At the LDA level, a sheet of Bi2SSeTe (space group R3m) (1 layer) (remark: doubtful) shows an E_vac − E_VBM of 5.63 eV. At the PBEsol level, a (001)-oriented PdRuSi2 surface (space group P2_1, monoclinic) (4.7 Å thick layer) shows an avg. NN distance rNN of 2.411 Å, a slab thickness d between the centres of the outermost atoms of 3.028 Å and a shortest interatomic contact of 2.391 Å. At the rev-vdW-DF2 level, ordered TiSe0.5S0.5 (space group Imm2, orthorhombic) shows an electronic density of states near the Fermi level (within about 0.4 eV) of 0.382 states/eV per atom. According to AM05, W7Mo (space group P-4m2) has an electronic density of states near the Fermi level (within about 0.4 eV) of 0.469 states/eV per atom. According to PBEsol, V_Ge^{×} (site 4 of 15) in ordered Sn0.0625Ge0.9375 (space group P3m1, trigonal) (supercell size: 48 atoms) has a mean radial shift ⟨Δr⟩ of the defect's first neighbours (negative if inward) of -0.428 Å and a maximum host-atom displacement of 0.480 Å. At the SCAN level, a 2D slab of ZrCeO2S2 (space group R3m, rhombohedral) (1-layer) (remark: doubtful) shows a directional harmonic mean hole mass ⟨1/mh*⟩⁻¹ of 0.740 m_0. According to PET-OMAD-S+D3(BJ) (machine-learned potential), Zr3SSe5 (space group Cm, monoclinic) has an atomic volume of 22.3 Å³ per atom. At the r2SCAN level, a (10-11)-oriented AlCu4 surface (space group R-3m, rhombohedral) (6.8 Å thick layer) (remark: doubtful: it includes the strain energy of another functional's geometry) shows an E_surf of 1.39 J m⁻². According to PET-OMat-S (machine-learned potential), the (010) surface of marcasite-type RuAs2 (space group Pnnm) (9.3 Å film) has an E_surf of 1.20 J m⁻². At the PBE level, MnNbAs2 (space group P-3m1) shows a theoretical Eg of 0.00 eV. At the PBEsol level, Si substituting for Al (4-fold site) in θ-Al2O3 (space group C2/m) (12.5% Si) shows a lattice parameter a of 11.84 Å, a b-axis lattice constant of 2.901 Å, a unit cell dimension c of 5.743 Å, an avg. dopant–NN distance (4 neighbors) of 1.728 Å and a lattice volume change on a per-atom basis of 1.055 %. According to PBE, Pb_In (next to 6 In and 6 Sc) in InTaScC (space group P-6m2, hexagonal) (x_Pb = 12.5%) has a lattice parameter a of 3.241 Å, a unit cell dimension c of 14.79 Å, an avg. dopant–NN distance (12 neighbors) of 3.218 Å and a lattice volume change on a per-atom basis of 0.170 %. At the PBEsol level, Na3HF2 (space group C2/m, monoclinic) (remark: doubtful: it includes the strain energy of another functional's geometry) shows a formation enthalpy of -1.86 eV/atom. At the PBEsol level, the (110) surface of Mn2ZnAl (space group P4/mmm) (5.7 Å film) shows an E_surf of 2.04 J m⁻². At the HSE06@PBE level, a (10-10)-oriented Ga5AlN6 surface (space group P31m, trigonal) (9.6 Å thick layer) shows an E_vac − E_VBM of 6.78 eV. At the PBE level, a 2D slab of TaTe2 (space group R-3m, rhombohedral) (1-layer) shows a work function Φ of 4.34 eV. According to PBEsol, a (11-20)-oriented ordered In0.2Ga0.8Sb surface (space group R3m, rhombohedral) (4.4 Å thick layer) has an avg. NN distance rNN of 2.628 Å, a slab thickness d between the centres of the outermost atoms of 3.131 Å and a shortest interatomic contact of 2.606 Å. At the PBEsol+D3 level, Bi2LiKO6 (space group R32, rhombohedral) shows an ω_max(Γ) of the simulation cell of 627.6 1/cm. At the WC level, Ga_Si (site 3 of 4) in ordered Sn0.125Si0.875 (space group P-4m2, tetragonal) (1 in every 28 substituted) (remark: doubtful: it includes the strain energy of another functional's geometry) shows a substitution energy E_sub of 0.42 eV. According to PBE, a (11-20)-oriented TiLa2MgO6 surface (space group R-3, rhombohedral) (8.4 Å thick layer) (remark: doubtful: it includes the strain energy of another functional's geometry) has an E_surf of 0.98 J m⁻². According to r2SCAN, V substituting for Nb in TaNb2P3 (space group P-6m2) (1 in 8) (remark: doubtful: it includes the strain energy of another functional's geometry) has a substitution energy E_sub of 0.75 eV. According to vdW-DF-cx, the (001) surface of CoGa2 (space group P4/mmm) (17.1 Å film) has a work function Φ of 4.03 eV. According to PBEsol, Pb_Al (site 5 of 6) in Al6PAs5 (space group P3m1, trigonal) (1 in every 18 substituted) has a lattice parameter a of 4.019 Å, a unit cell dimension c of 19.72 Å, an avg. dopant–NN distance (4 neighbors) of 2.750 Å and a lattice volume change on a per-atom basis of 2.189 %. At the r²SCAN+D3(BJ) level, a 2D slab of rhombohedral Bi2Se3 (1-layer) shows an electron affinity χ of 4.93 eV.